Relaxed structures from a DFT study of a Ga vacancy near the interface of HfO2 on GaN(0001)

They can include metastable forms and reference structures, such as a clean host or a free molecule. Learned potentials proposed many of the starting structures, and made any amorphous part.

A periodic cell (Ga74H4Hf36N75O73, charge +4, net moment 1 μB), relaxed in r2SCAN:
262
Lattice="11.4785 0 0 -0.4415 11.47 0 0.3635 -0.1144 23.3649" pbc="T T T"
N 8.902 2.637 0.009
N 5.76 3.445 0.041
N 6.716 0.451 0.061
N 0.573 1.658 0.103
N 2.555 4.038 0.131
N 10.94 4.762 0.122
N 4.862 6.427 0.12
N 10.262 7.898 0.054
N 0.985 10.295 0.092
N 8 5.67 0.241
N 1.837 7.082 0.227
N 7.004 8.658 0.192
N 4.156 9.372 0.19
N 3.647 1.026 0.298
N 9.327 10.97 0.275
Ga 4.358 4.612 0.732
Ga 0.538 8.48 0.711
Ga 8.828 9.112 0.669
Ga 2.792 10.636 0.733
Ga 8.478 0.879 0.767
Ga 5.38 1.671 0.821
Ga 10.691 2.948 0.757
Ga 7.532 3.824 0.759
Ga 1.219 5.299 0.817
Ga 9.819 6.146 0.809
Ga 5.842 10.114 0.821
Ga 2.232 2.244 0.878
Ga 6.632 6.885 0.944
Ga 3.56 7.656 0.943
Ga -0.347 11.452 0.936
N 8.462 0.782 2.728
N 10.662 3.017 2.746
N 7.567 3.828 2.731
N 4.439 4.593 2.729
N 0.5 8.42 2.701
N 8.883 9.16 2.679
N 2.728 10.695 2.726
N 5.37 1.56 2.758
N 2.259 2.272 2.807
N 1.339 5.332 2.767
N 9.767 6.122 2.762
N 6.659 6.869 2.849
N 5.823 9.996 2.772
N -0.383 11.448 2.835
N 3.578 7.641 2.858
Ga 6.705 0.297 3.397
Ga 3.607 1.003 3.381
Ga 0.49 1.77 3.435
Ga 8.896 2.548 3.389
Ga 5.796 3.339 3.372
Ga 2.681 4.068 3.378
Ga 11.064 4.808 3.389
Ga 8.021 5.591 3.405
Ga 4.89 6.343 3.43
Ga 1.772 7.122 3.378
Ga 10.209 7.917 3.357
Ga 7.139 8.692 3.369
Ga 4.057 9.456 3.38
Ga 0.97 10.174 3.382
Ga 9.308 10.931 3.374
N 6.7 0.241 5.349
N 3.605 1.001 5.343
N 5.809 3.289 5.341
N 2.696 4.05 5.345
N 10.202 7.886 5.331
N 7.142 8.655 5.338
N 4.048 9.423 5.343
N 0.943 10.17 5.339
N 9.322 10.928 5.338
N 0.492 1.762 5.386
N 8.891 2.523 5.363
N 11.086 4.807 5.36
N 8.021 5.572 5.368
N 4.914 6.342 5.417
N 1.79 7.105 5.352
Ga 4.46 4.516 5.931
Ga 6.727 6.877 5.93
Ga 3.551 7.652 5.899
Ga 2.704 10.689 5.945
Ga 8.462 0.73 5.99
Ga 5.375 1.495 5.971
Ga 2.265 2.258 5.97
Ga 10.649 3.033 6.012
Ga 7.569 3.787 5.992
Ga 1.37 5.308 5.975
Ga 9.79 6.103 5.979
Ga 0.473 8.4 5.965
Ga 8.899 9.159 6.001
Ga 5.821 9.924 5.96
Ga 11.084 11.437 5.969
N 11.527 -0.038 7.936
N 5.392 1.462 7.939
N 2.277 2.245 7.937
N 4.477 4.526 7.932
N 3.564 7.611 7.919
N 0.475 8.386 7.929
N 5.819 9.876 7.92
N 2.699 10.66 7.891
N 8.465 0.69 7.957
N 10.654 3.022 7.997
N 7.563 3.765 7.973
N 1.393 5.283 7.964
N 9.789 6.086 7.952
N 6.71 6.849 7.952
N 8.899 9.142 7.977
Ga 4.919 6.334 8.139
Ga 3.612 0.958 8.515
Ga 1.784 7.099 8.471
Ga 4.034 9.4 8.478
Ga 0.936 10.173 8.536
Ga 6.712 0.166 8.585
Ga 0.512 1.723 8.567
Ga 8.886 2.459 8.575
Ga 5.786 3.244 8.565
Ga 2.728 4.007 8.567
Ga 11.092 4.814 8.602
Ga 8.034 5.552 8.55
Ga 10.204 7.863 8.617
Ga 7.144 8.641 8.604
Ga 9.354 10.917 8.642
O 1.578 7.048 10.346
N 4.079 9.61 10.384
N 3.634 0.942 10.451
N 5.765 3.198 10.526
N 8.071 5.499 10.505
N 0.935 10.164 10.491
N 6.745 0.075 10.567
N 0.515 1.708 10.554
N 8.873 2.416 10.557
N 2.748 3.965 10.55
N 11.125 4.794 10.626
N 10.202 7.844 10.596
N 7.172 8.625 10.575
N 9.386 10.928 10.637
N 4.553 6.555 10.833
Ga 7.543 3.718 11.02
Ga 5.417 1.332 11.118
Ga 2.288 2.128 11.108
Ga 10.647 2.982 11.062
Ga 1.456 5.287 11.085
Ga 0.49 8.416 11.075
Ga 2.674 10.665 11.122
Ga 8.444 0.629 11.277
Ga 9.822 6.061 11.302
Ga 7.196 6.929 11.313
Ga 8.964 9.176 11.347
Ga 5.773 9.785 11.277
Ga 11.143 11.412 11.297
Ga 4.364 3.996 11.527
N 3.942 7.223 11.457
O 2.122 5.706 12.711
O 5.44 1.112 12.921
O 10.562 2.832 12.935
O 7.465 3.58 12.856
O 6.493 6.621 12.91
O 0.768 8.543 12.935
H 8.884 9.182 12.892
O 2.629 10.797 12.938
O 2.487 1.98 12.981
O 5.294 9.249 12.964
O 9.269 6.296 13.07
O 0.398 0.052 13.171
O 8.321 0.638 13.269
O 4.711 4.003 13.287
Hf 0.687 2.025 14.013
Hf 8.834 2.504 13.962
Hf 1.253 6.868 13.974
Hf 3.956 0.848 14.085
Hf 6.506 4.919 14.094
Hf 1.203 10.116 14.324
Hf 5.622 7.951 14.357
O 4.728 6.134 14.532
O 11.283 5.794 14.685
O 1.581 3.656 14.777
O 7.148 9.166 14.902
O 8.471 4.239 15.018
Hf 9.315 6.122 15.045
Hf 7.167 11.256 15.101
Hf 3.704 4.464 15.184
O 10.348 2.01 15.371
O 1.531 8.293 15.442
O 2.866 10.742 15.354
O 2.35 5.996 15.464
O 7.244 6.477 15.519
O 5.62 0.433 15.565
O 1.342 0.993 15.594
O 3.885 2.321 15.624
O 7.822 1.784 15.756
O 5.769 4.063 15.792
O 11.294 10.05 15.788
O 4.373 8.51 16.011
O 8.772 10.807 16.142
Hf 0.699 4.751 16.291
O 9.679 7.784 16.314
Hf 11.096 0.266 16.73
O 10.05 4.936 16.796
Hf 7.925 8.819 16.759
Hf 4.243 10.472 16.829
Hf 5.871 2.196 16.868
Hf 3.001 7.288 16.901
Hf 9.251 2.981 17.043
O 6.375 10.268 17.035
O 2.587 4.172 17.061
O 4.498 5.764 17.096
Hf 2.426 2.056 17.22
Hf 0.014 8.561 17.241
O 0.241 3.123 17.323
Hf 6.567 5.518 17.466
O 0.607 6.446 17.458
O 7.393 3.519 17.623
O 3.613 0.465 17.842
O 6.78 7.571 17.93
O 2.011 8.899 17.872
O 1.041 0.89 18.128
O 9.885 1.386 18.094
O 4.362 2.78 18.247
O 10.69 10.196 18.191
O 6.16 0.882 18.386
O 8.388 5.932 18.618
Hf 10.341 5.755 18.728
O 8.24 9.521 18.695
Hf 3.656 4.723 18.818
O 4.513 9.763 18.759
O 3.046 6.716 18.914
O 10.595 7.737 19.09
O 5.704 4.952 19.227
Hf 6.44 10.539 19.171
Hf 11.528 2.287 19.269
O 1.989 3.244 19.348
O 10.088 3.804 19.363
Hf 2.909 8.905 19.709
Hf 4.359 1.029 19.753
Hf 7.887 7.592 19.808
Hf 9.719 10.483 19.941
O 8.388 0.15 20.397
O 2.544 10.718 20.448
O 11.328 0.626 20.491
O 6.483 8.935 20.486
O 5.564 2.46 20.737
O 5.789 -0.005 20.773
O 9.951 5.966 20.9
O 1.48 7.947 20.895
O 3.836 4.711 20.968
O 4.08 7.873 21.025
O 9.115 8.729 20.988
O 2.827 1.591 21.135
O 1.275 5.307 21.051
O 11.282 9.832 21.125
O 7.921 3.464 21.164
Hf 6.083 4.387 21.161
O 6.874 6.432 21.184
O 11.545 2.977 21.25
Hf 10.942 7.813 21.27
Hf 7.167 1.331 21.488
Hf 2.032 3.459 21.507
Hf 1.481 -0.068 21.594
Hf 9.91 4.024 21.589
Hf 2.705 6.489 21.604
Hf 5.768 8.045 22.107
H 3.982 1.018 22.649
H 8.219 5.806 22.621
H 9.769 10.91 22.628

A periodic cell (Ga74H4Hf36N75O73, charge +3), relaxed in r2SCAN:
262
Lattice="11.4785 0 0 -0.4415 11.47 0 0.3635 -0.1144 23.3649" pbc="T T T"
N 8.903 2.634 0.011
N 5.763 3.441 0.042
N 6.717 0.45 0.062
N 0.573 1.653 0.107
N 2.557 4.036 0.128
N 10.939 4.761 0.124
N 4.864 6.425 0.113
N 10.262 7.897 0.058
N 0.987 10.294 0.093
N 8.001 5.668 0.242
N 1.837 7.081 0.221
N 7.005 8.658 0.19
N 4.158 9.373 0.187
N 3.648 1.025 0.298
N 9.328 10.967 0.28
Ga 4.36 4.609 0.732
Ga 0.539 8.478 0.715
Ga 8.828 9.11 0.678
Ga 2.793 10.635 0.737
Ga 8.479 0.877 0.772
Ga 5.381 1.669 0.826
Ga 10.692 2.946 0.761
Ga 7.534 3.822 0.764
Ga 1.222 5.297 0.817
Ga 9.819 6.145 0.815
Ga 5.843 10.112 0.825
Ga 2.232 2.243 0.88
Ga 6.633 6.885 0.943
Ga 3.56 7.654 0.939
Ga -0.346 11.448 0.941
N 8.461 0.78 2.731
N 10.662 3.015 2.748
N 7.566 3.827 2.735
N 4.439 4.59 2.724
N 0.501 8.418 2.702
N 8.882 9.157 2.685
N 2.728 10.692 2.725
N 5.37 1.559 2.761
N 2.26 2.271 2.808
N 1.34 5.33 2.766
N 9.766 6.12 2.766
N 6.66 6.869 2.845
N 3.578 7.64 2.849
N 5.824 9.994 2.773
N -0.383 11.446 2.839
Ga 6.704 0.293 3.405
Ga 3.606 1 3.388
Ga 0.491 1.768 3.441
Ga 8.895 2.547 3.396
Ga 5.793 3.339 3.381
Ga 2.684 4.067 3.386
Ga 11.065 4.807 3.394
Ga 8.017 5.592 3.414
Ga 4.889 6.343 3.431
Ga 1.776 7.12 3.385
Ga 10.21 7.915 3.364
Ga 7.136 8.688 3.381
Ga 4.056 9.452 3.387
Ga 0.972 10.171 3.391
Ga 9.307 10.929 3.382
N 3.604 0.995 5.344
N 5.804 3.292 5.346
N 2.699 4.049 5.349
N 10.203 7.885 5.335
N 7.138 8.65 5.345
N 4.047 9.417 5.338
N 0.945 10.168 5.342
N 9.322 10.925 5.343
N 6.698 0.238 5.353
N 0.492 1.76 5.388
N 8.89 2.521 5.367
N 11.084 4.806 5.363
N 8.015 5.574 5.375
N 4.913 6.341 5.396
N 1.793 7.104 5.352
Ga 3.561 7.646 5.921
Ga 8.458 0.726 5.999
Ga 5.372 1.494 5.979
Ga 2.269 2.255 5.978
Ga 10.649 3.031 6.019
Ga 7.566 3.787 5.998
Ga 4.463 4.532 5.951
Ga 1.371 5.309 5.982
Ga 9.786 6.102 5.986
Ga 6.708 6.873 5.952
Ga 0.477 8.396 5.974
Ga 8.895 9.155 6.008
Ga 5.812 9.918 5.978
Ga 2.71 10.679 5.963
Ga 11.086 11.433 5.978
N 11.526 -0.039 7.94
N 5.388 1.462 7.939
N 2.278 2.24 7.939
N 4.476 4.535 7.94
N 3.563 7.609 7.905
N 0.474 8.384 7.934
N 5.814 9.873 7.924
N 2.702 10.652 7.897
N 8.462 0.689 7.962
N 10.654 3.021 8.002
N 7.562 3.765 7.975
N 1.389 5.283 7.965
N 9.785 6.085 7.957
N 6.697 6.848 7.963
N 8.898 9.14 7.98
Ga 4.903 6.344 8.258
Ga 3.612 0.944 8.532
Ga 1.795 7.103 8.478
Ga 0.944 10.172 8.546
Ga 6.703 0.159 8.597
Ga 0.515 1.721 8.575
Ga 8.883 2.457 8.58
Ga 5.781 3.244 8.566
Ga 2.726 4.004 8.568
Ga 11.092 4.816 8.608
Ga 8.026 5.556 8.554
Ga 10.203 7.863 8.624
Ga 7.136 8.646 8.611
Ga 4.033 9.395 8.57
Ga 9.353 10.915 8.647
O 1.565 7.033 10.35
N 4.032 9.408 10.438
N 3.63 0.928 10.462
N 5.761 3.208 10.523
N 2.738 3.959 10.546
N 8.06 5.505 10.511
N 0.941 10.165 10.495
N 6.737 0.08 10.569
N 0.519 1.71 10.561
N 8.873 2.418 10.563
N 11.118 4.795 10.632
N 4.579 6.47 10.636
N 10.2 7.846 10.602
N 7.168 8.641 10.579
N 9.39 10.93 10.64
Ga 7.537 3.718 11.018
Ga 5.406 1.335 11.114
Ga 2.304 2.117 11.108
Ga 10.647 2.981 11.062
Ga 1.457 5.284 11.088
Ga 0.498 8.418 11.066
Ga 2.742 10.586 11.095
Ga 5.687 9.77 11.236
Ga 8.431 0.62 11.265
Ga 9.813 6.065 11.303
Ga 7.169 6.941 11.294
N 4.066 7.214 11.3
Ga 8.952 9.179 11.348
Ga 11.157 11.407 11.291
Ga 4.371 4.07 11.49
O 2.132 5.686 12.721
O 5.446 1.143 12.926
O 10.562 2.834 12.938
O 7.469 3.593 12.858
O 6.497 6.644 12.914
O 0.768 8.537 12.934
H 8.899 9.182 12.896
O 2.623 10.801 12.928
O 2.486 1.982 12.99
O 5.332 9.33 13.006
O 9.273 6.278 13.081
O 0.396 0.053 13.177
O 8.323 0.632 13.268
O 4.714 4.028 13.262
Hf 8.83 2.5 13.949
Hf 0.688 2.022 14.005
Hf 1.265 6.866 13.966
Hf 3.956 0.839 14.063
Hf 6.505 4.934 14.09
Hf 5.618 7.977 14.336
Hf 1.208 10.114 14.305
O 4.732 6.144 14.541
O 11.294 5.8 14.692
O 1.582 3.659 14.776
O 7.165 9.146 14.914
O 8.485 4.224 15.028
Hf 9.322 6.113 15.048
Hf 3.696 4.46 15.135
Hf 7.159 11.244 15.078
O 10.342 2.005 15.369
O 1.533 8.29 15.441
O 2.859 10.742 15.355
O 2.359 5.997 15.464
O 7.259 6.454 15.532
O 5.619 0.424 15.558
O 1.336 1.006 15.598
O 3.886 2.317 15.613
O 7.812 1.775 15.746
O 5.756 4.064 15.779
O 11.303 10.055 15.785
O 4.374 8.518 16.011
O 8.769 10.81 16.132
Hf 0.711 4.757 16.293
O 9.687 7.782 16.318
Hf 11.096 0.271 16.723
Hf 5.867 2.197 16.847
O 10.059 4.932 16.802
Hf 7.94 8.828 16.762
Hf 4.239 10.475 16.823
Hf 3.013 7.288 16.898
Hf 9.244 2.982 17.019
O 6.375 10.265 17.036
O 2.606 4.177 17.051
O 4.518 5.788 17.116
Hf 2.425 2.062 17.205
Hf 0.023 8.566 17.232
O 0.259 3.125 17.32
Hf 6.572 5.524 17.459
O 0.611 6.45 17.46
O 7.39 3.52 17.609
O 3.611 0.469 17.84
O 6.794 7.577 17.934
O 2.02 8.902 17.868
O 1.043 0.894 18.125
O 9.887 1.398 18.088
O 4.367 2.78 18.243
O 10.69 10.197 18.187
O 6.159 0.887 18.378
O 8.393 5.932 18.623
Hf 10.345 5.76 18.729
O 8.243 9.533 18.701
Hf 3.67 4.728 18.811
O 4.513 9.769 18.761
O 3.041 6.716 18.919
O 10.601 7.741 19.094
O 5.715 4.949 19.232
Hf 6.44 10.546 19.165
Hf 11.534 2.292 19.264
O 1.994 3.256 19.347
O 10.104 3.816 19.377
Hf 4.364 1.039 19.743
Hf 2.91 8.91 19.706
Hf 7.891 7.595 19.807
Hf 9.722 10.489 19.939
O 8.391 0.159 20.399
O 2.542 10.72 20.449
O 11.333 0.63 20.486
O 6.485 8.94 20.485
O 5.568 2.466 20.735
O 5.791 0.004 20.769
O 9.949 5.975 20.906
O 1.479 7.955 20.894
O 3.835 4.719 20.964
O 4.082 7.879 21.023
O 9.117 8.736 20.989
O 2.83 1.595 21.132
O 1.267 5.313 21.058
O 11.28 9.839 21.131
O 7.927 3.472 21.167
Hf 6.09 4.393 21.161
O 6.878 6.438 21.183
O 11.555 2.973 21.254
Hf 10.942 7.818 21.272
Hf 7.169 1.336 21.491
Hf 2.039 3.464 21.5
Hf 1.482 -0.062 21.597
Hf 9.921 4.029 21.589
Hf 2.703 6.494 21.595
Hf 5.77 8.049 22.105
H 3.986 1.016 22.649
H 8.224 5.802 22.622
H 9.769 10.903 22.632

A periodic cell (Ga74H4Hf36N75O73, charge +2, net moment 1 μB), relaxed in r2SCAN:
262
Lattice="11.4785 0 0 -0.4415 11.47 0 0.3635 -0.1144 23.3649" pbc="T T T"
N 8.905 2.623 0.014
N 5.772 3.423 0.044
N 6.715 0.446 0.069
N 0.57 1.635 0.123
N 2.561 4.025 0.118
N 10.935 4.755 0.127
N 4.869 6.419 0.1
N 10.261 7.895 0.065
N 0.99 10.288 0.1
N 8 5.665 0.245
N 1.837 7.077 0.21
N 7.005 8.66 0.191
N 4.159 9.371 0.189
N 3.648 1.018 0.306
N 9.328 10.959 0.295
Ga 4.365 4.6 0.723
Ga 0.541 8.473 0.721
Ga 8.825 9.105 0.691
Ga 2.793 10.628 0.747
Ga 8.477 0.869 0.78
Ga 5.381 1.66 0.84
Ga 10.694 2.934 0.763
Ga 7.539 3.816 0.767
Ga 1.226 5.289 0.806
Ga 9.817 6.142 0.82
Ga 5.842 10.108 0.834
Ga 2.23 2.239 0.88
Ga 6.631 6.884 0.936
Ga 3.563 7.647 0.929
Ga -0.343 11.435 0.955
N 8.457 0.773 2.741
N 7.562 3.823 2.74
N 4.435 4.583 2.712
N 0.498 8.413 2.708
N 8.876 9.152 2.697
N 2.726 10.684 2.737
N 5.365 1.553 2.776
N 2.259 2.264 2.814
N 10.659 3.006 2.751
N 1.337 5.32 2.76
N 9.761 6.115 2.769
N 6.657 6.867 2.835
N 3.572 7.634 2.838
N 5.818 9.988 2.782
N -0.383 11.436 2.855
Ga 6.699 0.287 3.418
Ga 3.601 0.991 3.403
Ga 8.891 2.543 3.403
Ga 5.785 3.34 3.392
Ga 2.686 4.063 3.394
Ga 11.061 4.8 3.395
Ga 8.007 5.593 3.422
Ga 4.886 6.336 3.423
Ga 1.774 7.11 3.385
Ga 10.206 7.908 3.372
Ga 7.128 8.679 3.396
Ga 4.052 9.439 3.398
Ga 0.973 10.163 3.409
Ga 9.304 10.924 3.395
Ga 0.49 1.763 3.45
N 1.783 7.092 5.346
N 10.194 7.879 5.339
N 6.689 0.235 5.367
N 3.597 0.977 5.364
N 0.49 1.756 5.399
N 8.883 2.517 5.372
N 5.788 3.3 5.355
N 2.699 4.045 5.358
N 11.069 4.799 5.361
N 7.996 5.579 5.377
N 4.905 6.338 5.364
N 7.124 8.644 5.358
N 4.041 9.398 5.352
N 0.947 10.161 5.367
N 9.319 10.922 5.355
Ga 3.56 7.608 5.934
Ga 8.452 0.724 6.01
Ga 5.364 1.504 5.987
Ga 2.269 2.252 5.991
Ga 10.642 3.026 6.03
Ga 7.556 3.79 6
Ga 4.46 4.565 5.994
Ga 1.357 5.299 5.982
Ga 9.767 6.095 5.992
Ga 6.669 6.865 5.994
Ga 0.47 8.381 5.981
Ga 8.884 9.148 6.014
Ga 5.802 9.914 5.989
Ga 2.717 10.658 5.991
Ga 11.084 11.429 5.994
N 5.378 1.476 7.945
N 3.528 7.572 7.884
N 0.453 8.371 7.939
N 8.453 0.685 7.973
N 2.284 2.223 7.952
N 10.647 3.01 8.012
N 7.555 3.768 7.965
N 4.463 4.574 7.955
N 1.357 5.267 7.957
N 9.76 6.079 7.959
N 6.657 6.859 7.966
N 8.89 9.144 7.979
N 5.791 9.88 7.95
N 2.727 10.612 7.955
N 11.091 11.424 7.959
Ga 3.619 0.931 8.549
Ga 1.77 7.079 8.478
Ga 4.041 9.296 8.534
Ga 6.684 0.179 8.599
Ga 0.52 1.719 8.596
Ga 8.866 2.464 8.584
Ga 5.762 3.276 8.563
Ga 2.718 4.009 8.567
Ga 11.065 4.814 8.626
Ga 7.989 5.571 8.56
Ga 4.866 6.376 8.56
Ga 10.178 7.853 8.631
Ga 7.134 8.644 8.619
Ga 0.938 10.148 8.553
Ga 9.349 10.91 8.66
O 1.524 7.008 10.35
N 3.657 0.835 10.484
N 5.708 3.309 10.506
N 2.731 3.976 10.528
N 7.959 5.553 10.515
N 4.107 9.023 10.513
N 0.964 10.122 10.503
N 6.683 0.13 10.572
N 0.55 1.714 10.582
N 8.848 2.427 10.566
N 11.056 4.809 10.646
N 4.785 6.61 10.56
N 10.165 7.836 10.603
N 7.166 8.656 10.579
N 9.388 10.918 10.649
Ga 7.501 3.75 11.004
Ga 5.385 1.471 11.136
Ga 2.372 2.143 11.118
Ga 10.641 2.98 11.055
Ga 1.419 5.261 11.09
Ga 6.701 6.889 11.107
Ga 0.453 8.383 11.067
Ga 2.757 10.493 11.117
N 4.058 7.717 11.18
Ga 8.425 0.623 11.25
Ga 4.4 4.595 11.296
Ga 9.677 6.082 11.309
Ga 5.792 9.828 11.267
Ga 11.168 11.401 11.285
Ga 8.907 9.133 11.362
O 2.154 5.622 12.734
O 5.456 1.241 12.94
O 10.555 2.808 12.928
O 7.476 3.63 12.856
O 6.562 6.758 12.942
O 0.754 8.528 12.927
H 8.915 9.194 12.909
O 2.674 10.723 12.927
O 2.502 1.959 13.001
O 4.733 4.2 13.101
O 9.298 6.221 13.125
O 5.415 9.565 13.053
O 0.423 0.034 13.169
O 8.31 0.623 13.245
Hf 8.809 2.503 13.919
Hf 1.287 6.863 13.94
Hf 3.971 0.818 14.045
Hf 0.678 2.003 13.99
Hf 6.504 5.012 14.057
Hf 5.604 8.043 14.265
Hf 1.212 10.097 14.312
O 4.724 6.21 14.561
O 1.564 3.66 14.747
O 11.33 5.825 14.719
Hf 3.648 4.435 14.877
O 7.172 9.117 14.93
O 8.528 4.194 15.045
Hf 7.138 11.231 15.039
Hf 9.346 6.096 15.062
O 10.339 1.994 15.356
O 2.391 5.997 15.433
O 1.552 8.285 15.416
O 2.841 10.753 15.362
O 5.608 0.428 15.536
O 3.866 2.325 15.548
O 1.325 1.014 15.592
O 7.295 6.415 15.562
O 7.796 1.765 15.711
O 5.683 4.084 15.694
O 11.316 10.055 15.792
O 4.384 8.564 15.985
O 8.769 10.82 16.099
Hf 0.76 4.782 16.3
O 9.708 7.788 16.333
Hf 11.106 0.287 16.718
Hf 5.851 2.235 16.792
O 10.089 4.915 16.822
Hf 7.982 8.869 16.76
Hf 4.238 10.498 16.824
Hf 3.068 7.291 16.868
Hf 9.225 2.993 16.963
O 2.677 4.225 17.009
O 6.381 10.286 17.025
Hf 2.433 2.108 17.176
O 4.612 5.921 17.209
Hf 0.039 8.57 17.238
O 0.341 3.129 17.302
Hf 6.6 5.575 17.444
O 7.372 3.54 17.544
O 0.614 6.467 17.467
O 3.607 0.499 17.827
O 2.05 8.911 17.837
O 6.847 7.617 17.94
O 1.058 0.907 18.112
O 9.904 1.436 18.067
O 4.385 2.802 18.212
O 10.697 10.208 18.189
O 6.152 0.909 18.345
O 8.405 5.937 18.644
Hf 10.355 5.771 18.735
O 8.252 9.582 18.707
Hf 3.721 4.766 18.781
O 4.522 9.791 18.758
O 3.015 6.729 18.922
O 10.597 7.757 19.102
Hf 11.561 2.306 19.248
O 5.758 4.934 19.239
Hf 6.445 10.581 19.152
O 2.03 3.272 19.328
O 10.149 3.838 19.401
Hf 4.378 1.074 19.716
Hf 2.916 8.922 19.686
Hf 7.907 7.626 19.802
Hf 9.728 10.516 19.944
O 8.399 0.196 20.403
O 2.533 10.725 20.439
O 11.354 0.647 20.47
O 6.493 8.97 20.484
O 5.58 2.493 20.726
O 5.797 0.036 20.754
O 3.842 4.751 20.948
O 9.962 5.989 20.922
O 1.474 7.981 20.884
O 4.086 7.899 21.013
O 9.122 8.762 20.995
O 2.847 1.601 21.131
O 1.259 5.326 21.066
O 7.949 3.496 21.175
Hf 6.113 4.418 21.153
O 6.89 6.467 21.177
O 11.274 9.863 21.151
O 11.598 2.973 21.255
Hf 10.942 7.838 21.278
Hf 7.171 1.363 21.503
Hf 2.079 3.483 21.465
Hf 1.491 -0.048 21.6
Hf 9.962 4.039 21.588
Hf 2.696 6.514 21.573
Hf 5.776 8.063 22.092
H 8.236 5.793 22.622
H 9.776 10.886 22.647
H 3.994 1.006 22.655
